Compound & Case & Functional & Remark & Result \\
\hline
non-polar orthorhombic (Pbcn) Hf0.5Zr0.5O2 with Ce on 6.25% of the cation sites & clamped to the polar phase's (001) plane at -3% biaxial strain, in its own lowest orientation, one quasi-random Hf15Zr15Ce2O64 cell & r2SCAN+rVV10 & - & average AIM (Bader) charge of Ce 2.43 e; average AIM (Bader) charge of Hf 2.73 e; average AIM (Bader) charge of Zr 2.69 e; average AIM (Bader) charge of O -1.35 e \\
zircon-type HfSiO4 & F-on-O substitution neighboring a vacant O site (F_{O}–Va_{O}), charge +1, atom: O with 1 Si at 1.65 Å and 2 Hf at 2.12 to 2.24 Å, 2.4 Å from the defect & HSE06 ΔSCF on r2SCAN geometries & such values missed their lab check & ΔE_B(O 1s) relative to the perfect crystal 0.45 eV \\
homoepitaxial Mo adatom at a close-packed step of Mo(110), Mg solute atoms sitting in every other site of the step edge & - & r2SCAN+rVV10 & the adatom is metastable, as it's lower once it enters or rearranges the surface; the slab's magnetism may be an artefact; the added element's arrangement is assumed & minimum Mo distance at the step's foot 2.42 Å; QTAIM charge at the foot of the step -0.35 e; absolute Hirshfeld spin magnetic moment at the base of the step 0.02 Bohr magnetons \\
the gas-phase dissociation MnO2 → MnO + O & - & r2SCAN-D4//ωB97X-D3(BJ) & not checked against measurements & bond dissociation energy at 0 K 4.68 eV \\
germanium dangling bond with two Si back-bonds and one Ge back-bond near the SiO2/Si0.5Ge0.5(001) interface, Si0.5Ge0.5 relaxed & 0.9 Å into the Si0.5Ge0.5 from interface 1, total charge +1, reaction: Ge-H + H in a bond of the channel → bare Ge + H2 & HISS + transition-state theory with a kT/h prefactor & one path at one site in one model; the same calculation in HSE06 missed its lab check & log10 k_f (k_f in s⁻¹, ZPE-corrected) at 125 °C -2.4; log10 k_f (k_f in s⁻¹, ZPE-corrected) at 400 °C 4.1; log10 of the ZPE-corrected reverse rate constant in s⁻¹ at 125 °C 6.8; log10 of the ZPE-corrected reverse rate constant in s⁻¹ at 400 °C 9.6 \\
rock-salt AlN doped with 16.7 at.% Gd (cation basis) & fully relaxed Al40Gd8N48 supercell, one special quasi-random structure & DFT-LDA & the same calculation in r2SCAN+rVV10 missed its lab check & energy relative to the wurtzite-type (B4) structure 319.0 meV per formula unit \\
gaseous ReF4⁻ & triplet, anion of: rhenium tetrafluoride & ωB97X-D3(BJ) & a ground state's spin is unsure & r(Re-F) (center to ligand) 1.897 Å; smallest ∠(F–Re–F) 90 degrees; maximum bond angle θ(F-Re-F) 180 degrees \\
a free-standing (211) film of 2 cation layers cut from antipolar orthorhombic (Pbca) Hf0.5Zr0.5O2 & indexed on a 10.0 × 5.2 × 5.1 Å cell, Hf and Zr in alternate planes, bare & r2SCAN+rVV10 & not checked against measurements; it may have no barrier to the lower form; only metastable & ⟨M–O⟩ bond length of 2-coordinated O at the lower-vacuum-level termination 2.00 Å; mean net Bader charge of O with 2 nearest-neighbor cations at the face with the lower E_vac -1.26 e; ⟨M–O⟩ bond length of 3-coordinated O at the lower-vacuum-level termination 2.16 Å; mean net Bader charge of O with 3 nearest-neighbor cations at the face with the lower E_vac -1.34 e; ⟨M–O⟩ bond length of 4-coordinated O at the lower-vacuum-level termination 2.19 Å; mean net Bader charge of O with 4 nearest-neighbor cations at the face with the lower E_vac -1.33 e \\